{"formula": "ZnAlSbSe", "sg": "R3m", "case": "temperature: 300", "xc": "Boltzmann equation in the hybrid HSE06+D3", "mean lattice thermal conductivity at 300 K by the Boltzmann equation in HSE06 [W/(m K)]": 13.16, "lattice thermal conductivity in its worst direction at 300 K by the Boltzmann equation in HSE06 [W/(m K)]": 12.84, "ratio of the best direction's lattice thermal conductivity to the worst's at 300 K by the Boltzmann equation in HSE06": 1.07, "mean width of the phonons, as a share of their frequency, at 300 K by the Boltzmann equation in HSE06 [%]": 0.91, "share of the lattice thermal conductivity that is tunnelling between modes at 300 K by the Boltzmann equation in HSE06 [%]": 0.50}
{"formula": "stannite Cu2CdGeSe4", "case": "(001) surface plane", "xc": "DFT-r2SCAN", "remark": "may be polar", "surface energy [J/m2]": 0.92}
{"formula": "Cd2Sn2AsP3", "sg": "C2", "xc": "phonons at Γ and the response to a field (r2SCAN)", "static permittivity, as AMSET was given it": 14.3, "polar phonon's effective energy [meV]": 34}
{"formula": "CuGa3As2Se2", "sg": "P-4m2", "xc": "DFT-r2SCAN", "energy of formation [eV/atom]": -0.51}
{"formula": "Sn4SbTe3", "sg": "I4/mmm", "xc": "r2SCAN, for the best-conducting or the mean polarisation", "remark": "above a zero of ε1 at 0.86 eV that is too damped to count", "energy of the lowest plasmon for the best-conducting or the mean polarisation [eV]": 14.77}
{"formula": "MgBe2As2", "sg": "P-3m1", "xc": "DFT-r2SCAN", "lattice thermal conductivity along a at 300 K by the Boltzmann equation in r2SCAN [W/(m K)]": 13.38, "lattice thermal conductivity along b at 300 K by the Boltzmann equation in r2SCAN [W/(m K)]": 13.38, "lattice thermal conductivity along c at 300 K by the Boltzmann equation in r2SCAN [W/(m K)]": 8.27, "free path beyond which half of the heat is carried at 300 K by the Boltzmann equation in r2SCAN [nm]": 23.4, "mean lattice thermal conductivity with one isotope of each element at 300 K by the Boltzmann equation in r2SCAN [W/(m K)]": 11.80, "share of the heat-carrying phonons' scattering that is by four-phonon collisions at 300 K by the Boltzmann equation in r2SCAN [%]": 13.9}
{"formula": "InGeTe3", "sg": "R-3", "xc": "DFT-HSE06", "energy of formation [eV/atom]": -0.27}
{"formula": "L12 Mg3In", "sg": "Pm-3m", "xc": "DFT-r2SCAN", "root-mean-square Fermi velocity [10⁵ m/s]": 11.68, "plasma frequency along a [eV]": 7.79, "plasma frequency along b [eV]": 7.79, "plasma frequency along c [eV]": 7.79}
{"formula": "farringtonite-type Co3(PO4)2", "sg": "P2_1/c", "xc": "Boltzmann equation in r2SCAN+U", "share of the lattice thermal conductivity that is tunnelling between modes at 300 K by the Boltzmann equation in r2SCAN+U [%]": 8.82, "mean width of the phonons, as a share of their frequency, at 300 K by the Boltzmann equation in r2SCAN+U [%]": 2.17}
{"formula": "Ag2In2Te3S", "sg": "C2", "case": "(001) surface plane", "xc": "r2SCAN+rVV10", "surface energy [J/m2]": 0.43}
{"formula": "Ti3Al2", "sg": "R-3m", "case": "(10-11) surface plane", "xc": "DFT-r2SCAN", "surface energy [J/m2]": 2.02}
{"formula": "B2 HfCo", "sg": "Pm-3m", "case": "(110) surface", "xc": "DFT-r2SCAN", "work function [eV]": 4.13}
{"formula": "AlCrCl6", "sg": "C2", "xc": "Boltzmann equation in r2SCAN+U+rVV10", "share of the lattice thermal conductivity that is tunnelling between modes at 300 K by the Boltzmann equation in r2SCAN+U [%]": 1.96, "mean width of the phonons, as a share of their frequency, in r2SCAN+U with dispersion forces at 300 K [%]": 1.1}
{"formula": "Hf3GeO8", "sg": "P-43m", "xc": "r2SCAN+rVV10", "shear modulus [GPa]": 102, "Young's modulus [GPa]": 270}
{"formula": "orthorhombic Ba2TmCu3O7", "xc": "DFT-PBEsol", "bulk modulus [GPa]": 133}
{"formula": "Tl2HgSiSe4", "sg": "I-42m", "xc": "r2SCANh", "energy of formation [eV/atom]": -0.51}
{"formula": "Mg2CdZnSe4", "sg": "I-42m", "xc": "harmonic phonons in HSE06 (as a correction to r2SCAN's)", "mean phonon frequency by HSE06 [cm⁻¹]": 164, "zero-point energy by HSE06 [meV per atom]": 30.4, "lowest phonon among the waves that double the cell (negative if imaginary) by HSE06 [cm⁻¹]": 44, "top of the phonon spectrum by HSE06 [cm⁻¹]": 329, "root-mean-square displacement of Zn along one axis at 0 K by HSE06 [Å]": 0.04967}
{"formula": "ScInTe3", "sg": "Cmc2_1", "xc": "DFT-HSE06", "computed least direct gap [eV]": 1.43, "density [g/cm³]": 5.12, "energy above competing phases [meV/atom]": 12}
{"formula": "defect chalcopyrite CdGa2Te4", "sg": "I-4", "xc": "r2SCANh", "energy of formation [eV/atom]": -0.51}
{"formula": "Na3Co2AlO6", "sg": "C2/m", "xc": "r2SCAN+U", "volume [Å³/atom]": 9.3}
{"formula": "La3Os2O10", "sg": "C2/m", "case": "double counting: following, bands: pbesol, kelvin: 600", "xc": "PBEsol+DMFT at 600 K, paramagnetic, with an assumed rate for phonons", "paramagnet's resistivity at 600 K by DMFT [μΩ cm]": 1277, "paramagnet's Seebeck coefficient at 600 K by DMFT [μV/K]": -42.6}
{"formula": "Cu2ZnSiS4", "sg": "Pc", "xc": "r2SCAN+rVV10", "energy of formation [eV/atom]": -0.69}
{"formula": "CaVO2", "sg": "R-3m", "xc": "the spin-polarised Bethe-Salpeter equation (on G0W0's levels from HSE06)", "energy of the lowest d-d exciton by the Bethe-Salpeter equation [eV]": 1.47}
{"formula": "Y2Co2O7", "sg": "Fd-3m", "case": "(331) surface plane", "xc": "DFT-r2SCAN", "remark": "may be polar", "surface energy [J/m2]": 1.30}